Simulation summary

vdW-DF predicts that Al at the Zn position (next to 1 Se and 3 Te) in Zn3HgSeTe3 (Amm2) (1 in 12) has a theoretical maximum bandgap in the neighbourhood of the Fermi energy of 0.252 eV and a theoretical energy gap between occupied and unoccupied states of 0.000 eV.
HSE06+D3(BJ) gives Sb at the Se position (site 2 of 2) in NbSe2 (niobium(IV) selenide) (Cm) (1 in 24) (remark: doubtful: the cells may differ in a second way, such as a distortion that only some of them made, so their differences needn't come from the stated change) a D(E) averaged from about 0.4 eV below to about 0.4 eV above EF of 0.400 states/eV per atom.
DFT (r2SCAN) gives the (010) surface plane of Ti5MgN6 (C2/m) (8.9 Å film) a vacuum work function of 3.21 eV.
DFT-PBEsol predicts that a neutral O interstitial defect in InRh4Hf3 (R-3m) (32-atom cell) has a D(E) averaged from about 0.4 eV below to about 0.4 eV above EF of 0.632 states/eV per atom.
DFT-PBEsol gives rutile vanadium(IV) oxide (P4_2/mnm) a D(E) averaged from about 0.4 eV below to about 0.4 eV above EF of 0.541 states/eV per atom, a spin polarization around the Fermi energy of 69.66 % and a maximum site-projected spin moment of 0.862 μB.
r2SCAN+rVV10 gives Ge3SSeTe (Cm) an electron band mass of 0.15 m0.
DFT-PBEsol predicts that Cu2AgMg3 (P4/mmm) has a mean atomic volume of 15.9 Å3/atom.
DFT (r2SCAN) gives the (100) surface plane of Ru4TiGe3 (I4/mmm) (10.6 Å film) (remark: doubtful) a D(E) averaged from about 0.2 eV below to about 0.2 eV above EF of 0.466 states/eV per atom.